Simulation summary

| compound | symmetry | functional | local magnetic moment on Sc [μ_B] | local magnetic moment on Sn [μ_B] |
|---|---|---|---|---|
| orthorhombic La3ScSn2 | Immm, no. 71 | r2SCAN | 0.42 | -0.06 |